DFT results

Formula	Space group	System	lab value	Method	Remark	Result
HgCdSTe	R3m	-	-	Stillinger-Weber (force field)	-	Voigt–Reuss–Hill shear modulus 21.06 GPa; VRH Young's modulus 55.09 GPa; elastic modulus C11 71.47 GPa; elastic modulus C12 30.68 GPa; elastic modulus C13 34.75 GPa; elastic modulus C33 91.52 GPa
Ti2HfVSi8	C222	-	-	PET-MAD-S 1.6 (machine-learned potential)	-	Voigt–Reuss–Hill shear modulus 113.7 GPa; VRH Young's modulus 266.8 GPa; Poisson's ratio ν_H in the Hill approximation 0.173; polycrystalline P-wave velocity 7.287 km s⁻¹; aggregate shear-wave velocity V_S 4.582 km s⁻¹; Debye temperature (elastic) 622.4 K
zinc blende AlP	F-43m	-	-	PW91	-	Voigt–Reuss–Hill shear modulus 47.31 GPa; VRH Young's modulus 119.3 GPa; elastic modulus C11 126.4 GPa; elastic modulus C12 61.65 GPa; elastic modulus C44 61.00 GPa
TaNbC	P2/m	-	-	PET-OMat-S (machine-learned potential)	-	Voigt–Reuss–Hill shear modulus 100.2 GPa; VRH Young's modulus 261.2 GPa
Co3Cu3Sb2	P-4m2	-	-	MACE-MPA-0 (machine-learned potential)	-	Voigt–Reuss–Hill shear modulus 52.08 GPa; VRH Young's modulus 138.9 GPa; elastic modulus C11 189.9 GPa; elastic modulus C12 108.3 GPa; elastic modulus C13 113.4 GPa; elastic modulus C33 201.7 GPa
AuGaTe2	P4/mmm	P4/mmm order with 50% unlike pairs	-	SevenNet-l3i5 (machine-learned potential)	-	Voigt–Reuss–Hill shear modulus 20.11 GPa; VRH Young's modulus 54.00 GPa; highest zone-center phonon frequency of the computed cell 122.5 cm⁻¹; ΔE relative to the P4/nmm configuration -2.005 meV per atom
InAlP2	P-4m2	on the lattice of GaAlP2	-	DFT-r2SCAN	-	Voigt–Reuss–Hill shear modulus 38.26 GPa; VRH Young's modulus 104.3 GPa; elastic modulus C11 190.9 GPa; elastic modulus C12 81.10 GPa; elastic modulus C13 110.1 GPa
NbTiWSi6	P2	-	-	PET-OMAD-S (machine-learned potential)	-	Voigt–Reuss–Hill shear modulus 123.1 GPa; VRH Young's modulus 297.5 GPa; Poisson's ratio ν_H in the Hill approximation 0.208; polycrystalline P-wave velocity 7.117 km s⁻¹; aggregate shear-wave velocity V_S 4.320 km s⁻¹; Debye temperature (elastic) 592.6 K
TlI	Fm-3m	-	-	DFT-PBE	-	Voigt–Reuss–Hill shear modulus 6.01 GPa; VRH Young's modulus 15.75 GPa; elastic modulus C11 32.67 GPa; elastic modulus C12 4.36 GPa; elastic modulus C44 3.10 GPa
K2ClBr	P4/mmm	on the lattice of Tl2ClBr	-	DFT-PBE	-	Voigt–Reuss–Hill shear modulus 6.05 GPa; VRH Young's modulus 16.01 GPa; elastic modulus C11 40.33 GPa; elastic modulus C12 2.27 GPa; elastic modulus C13 2.55 GPa
Ca3PF3	Pm-3m	-	-	PET-MAD-S 1.6 (machine-learned potential)	-	Voigt–Reuss–Hill shear modulus 36.06 GPa; VRH Young's modulus 86.12 GPa; elastic modulus C11 108.8 GPa; elastic modulus C12 16.00 GPa; elastic modulus C44 30.43 GPa; Poisson's ratio ν_H in the Hill approximation 0.194
InAl5PAs5	Cm	-	-	GFN1-xTB (tight binding)	-	Voigt–Reuss–Hill shear modulus 23.97 GPa; VRH Young's modulus 63.68 GPa; Poisson's ratio ν_H in the Hill approximation 0.328; H_V (empirical estimate) 3.620 GPa; polycrystalline P-wave velocity 4.795 km s⁻¹; aggregate shear-wave velocity V_S 2.425 km s⁻¹
skutterudite-type NiSb3	-	-	-	SevenNet-0 (machine-learned potential)	-	Voigt–Reuss–Hill shear modulus 15.73 GPa; VRH Young's modulus 44.13 GPa; elastic modulus C11 106.0 GPa; elastic modulus C12 60.73 GPa; elastic modulus C44 12.29 GPa; Poisson's ratio ν_H in the Hill approximation 0.403
In3BP2As2	Pmm2	-	-	DFT-PBEsol	-	Voigt–Reuss–Hill shear modulus 27.15 GPa; VRH Young's modulus 72.09 GPa; Poisson's ratio ν_H in the Hill approximation 0.328; H_V (empirical estimate) 4.099 GPa; polycrystalline P-wave velocity 4.504 km s⁻¹; aggregate shear-wave velocity V_S 2.280 km s⁻¹
Hf2GeSiO8	Cmmm	-	-	MACE-MPA-0 (machine-learned potential)	-	Voigt–Reuss–Hill shear modulus 115.6 GPa; VRH Young's modulus 293.4 GPa; Poisson's ratio ν_H in the Hill approximation 0.269; polycrystalline P-wave velocity 6.943 km s⁻¹; aggregate shear-wave velocity V_S 3.901 km s⁻¹; Debye temperature (elastic) 587.0 K
Ti	Fm-3m	-	Ti (P63/mmc): shear modulus = 44.8 GPa (polycrystal, 298 K), Young's modulus = 110 GPa (approximate); Ti (α (hcp), P63/mmc): Poisson's ratio = 0.33 (293 K)	GFN1-xTB (tight binding)	-	Voigt–Reuss–Hill shear modulus 60.69 GPa; VRH Young's modulus 160.7 GPa; elastic modulus C11 220.2 GPa; elastic modulus C12 117.5 GPa; elastic modulus C44 67.84 GPa; Poisson's ratio ν_H in the Hill approximation 0.324
In5GaTe2Se4	P3m1	-	-	PET-OMAD-S+D3(BJ) (machine-learned potential)	-	Voigt–Reuss–Hill shear modulus 16.55 GPa; VRH Young's modulus 42.50 GPa; elastic modulus C11 64.17 GPa; elastic modulus C12 23.34 GPa; elastic modulus C13 17.46 GPa; elastic modulus C33 52.41 GPa
HgZnSSe	P3m1	-	-	PET-MAD-S 1.6 (machine-learned potential)	-	Voigt–Reuss–Hill shear modulus 20.20 GPa; VRH Young's modulus 54.20 GPa; elastic modulus C11 82.66 GPa; elastic modulus C12 44.99 GPa; elastic modulus C13 37.77 GPa; elastic modulus C33 109.5 GPa
fluorite-type CoSi2	-	-	Young's modulus = 160 GPa, C11 = 225 GPa (single crystal, 298 K, ultrasonic), C12 = 138 GPa (single crystal, 298 K, ultrasonic), C44 = 84 GPa (single crystal, 298 K, ultrasonic)	PET-OMat-S (machine-learned potential)	-	Voigt–Reuss–Hill shear modulus 79.46 GPa; VRH Young's modulus 207.5 GPa; elastic modulus C11 253.7 GPa; elastic modulus C12 140.0 GPa; elastic modulus C44 99.45 GPa
Fe2ZnB2	Cmmm	-	-	MACE-MPA-0 (machine-learned potential)	-	Voigt–Reuss–Hill shear modulus 122.5 GPa; VRH Young's modulus 300.1 GPa; Poisson's ratio ν_H in the Hill approximation 0.225; polycrystalline P-wave velocity 6.906 km s⁻¹; aggregate shear-wave velocity V_S 4.115 km s⁻¹; Debye temperature (elastic) 649.1 K
Ag5AuSn2	Pm	-	-	PET-OMat-S (machine-learned potential)	-	Voigt–Reuss–Hill shear modulus 16.64 GPa; VRH Young's modulus 46.40 GPa
B2Al2P3As	Amm2	-	-	PET-OMAD-S+D3(BJ) (machine-learned potential)	-	Voigt–Reuss–Hill shear modulus 56.74 GPa; VRH Young's modulus 145.4 GPa; Poisson's ratio ν_H in the Hill approximation 0.281; H_V (empirical estimate) 8.568 GPa; polycrystalline P-wave velocity 7.637 km s⁻¹; aggregate shear-wave velocity V_S 4.215 km s⁻¹
HfSnGe2O8	Cmm2	-	-	MACE-MPA-0+D3(BJ) (machine-learned potential)	-	Voigt–Reuss–Hill shear modulus 102.7 GPa; VRH Young's modulus 262.1 GPa; Poisson's ratio ν_H in the Hill approximation 0.276; polycrystalline P-wave velocity 6.780 km s⁻¹; aggregate shear-wave velocity V_S 3.773 km s⁻¹; Debye temperature (elastic) 563.5 K
Cd2AsBr	P3m1	-	-	DFT (LDA)	doubtful: the cell is unstable against strain in DFT	Voigt–Reuss–Hill shear modulus 5.62 GPa; VRH Young's modulus 16.03 GPa; elastic modulus C11 58.86 GPa; elastic modulus C12 52.73 GPa; elastic modulus C13 19.38 GPa; elastic modulus C33 43.56 GPa